Q: What does r2SCAN meta-GGA give for LaRu2AsP (space group I4mm)?
A: The near-Fermi-level density of states (DOS, window half-width ≈ 0.2 eV) is 0.516 states/eV per atom, the intraband plasma frequency ωp (isotropic average) is 4.205 eV, the in-plane Drude plasma frequency is 3.635 eV, the unscreened plasma frequency along c is 5.159 eV, the (ρλ)_avg over directions is 14.48 10⁻¹⁶ Ω m² and the (ρλ)_ab is 20.19 10⁻¹⁶ Ω m².